1. Al(111) (clean surface), ordered monolayer of the thiol C6H5F9S (R-SH → RS* + ½ H2, R = 1H,1H,2H,2H-perfluorohexyl), 2.9 molecules per nm², 1 per cell: BEEF-vdW on rev-vdW-DF2 geometries (remark: not checked against measurements; a thicker slab binds a little more weakly) reaction energy per molecule (from the uncoated surface and the gas, negative if favourable) -1.45 eV